First-principles data

Within rev-vdW-DF2, SiHBr adsorbed on Si-terminated C49-TiSi2(021) (axes a < c < b) (remark: some starts fell apart, so it may be short-lived) is found to have a minimum Si(ads)-Si(surf) bond distance of 2.39 Å, a Si–H bond distance in the adsorbate of 1.50 Å and a Si–Br bond distance in the adsorbate of 2.28 Å.
Within rev-vdW-DF2, SiH₂SiH₂(ads) on Si-terminated MoSi₂(112), tetragonal phase (remark: some starts fell apart, so it may be short-lived) is found to have a minimum Si(ads)-Si(surf) bond distance of 2.38 Å, a Si–H bond distance in the adsorbate of 1.50 Å and a Si–Si bond distance in the adsorbate of 2.40 Å.